First-principles data

Task: estimate the r2SCAN+U result for Cs₂TlNiOF₅ (I4mm).
Answer: electrons per atom (filled shells, Cs 5p) 5.9, band centre from the valence band top (filled shells, Cs 5p) -6.17 eV, electrons per atom (filled shells, Tl 6s) 0.8, band centre from the valence band top (filled shells, Tl 6s) -5.68 eV, electrons per atom (filled shells, Tl 6p) 0.6 and band centre from the valence band top (filled shells, Tl 6p) -4.41 eV

Task: estimate the r2SCAN result for HfPd₂ (I4/mmm).
Answer: electrons per atom (filled shells, Hf 5d) 2.8, band centre from the Fermi level (filled shells, Hf 5d) -2.64 eV, electrons per atom (filled shells, Pd 4d) 9.2 and band centre from the Fermi level (filled shells, Pd 4d) -3.16 eV